Computed values

Within r2SCAN meta-GGA, the H<sub>i</sub>-Nb<sub>Hf</sub> complex in monoclinic HfO<sub>2</sub> [P2<sub>1</sub>/c, no. 14] (charge +1, C1 symmetry, local vibrational mode: the 2nd highest of 2, a bend or wag of H across its bond to O) is found to have a harmonic isotopic shift on replacing ¹⁶O with ¹⁸O at a site 0.98 Å from the defect's H of -2.5 cm^-1. Within LAK on r2SCAN geometries, an In atom (bonded to 6 O at 2.11 to 2.44 Å) (the higher in coupling of 2 such) in amorphous In-Ga-Zn oxide (In:Ga:Zn = 2:1:1) (defect-free, quenched sample 4) (remark: such values missed their lab check, which had only other elements; a learned potential made the glass) is found to have a QCC C_Q for In-115 of 52 MHz.